{"formula": "amorphous La58Si42 oxide", "xc": "r2SCAN+rVV10", "remark": "a learned potential made the glass; this method failed its lab check; its conductivities tend to be low", "vibrational thermal conductivity at 600 K in the Allen–Feldman model [W/mK]": 0.715}